First-principles data

We ran DFT (LDA) on KAg2SbSe4 in No. 121 (remark: doubtful: it includes the strain energy of another functional's geometry) and found that its formation energy is -0.27 eV/atom.

We ran DFT-HSE06 on BaAgO4 in No. 2 and found that its density is 5.344 g/cm³, its mean distance to the nearest neighbour is 1.839 Å, its lattice constant a is 4.792 Å, its lattice constant b is 6.172 Å, its lattice constant c is 6.654 Å and its mean distance from the Ag site to its 4 nearest neighbours is 2.006 Å.

We ran SCAN0 on Sc2GaN3 in No. 47 (on the lattice of Sc2InN3) and found that its calculated smallest direct gap is 2.554 eV.

When CdFeSn in P4/nmm is calculated with rVV10, the volume is 20.5 Å³/atom.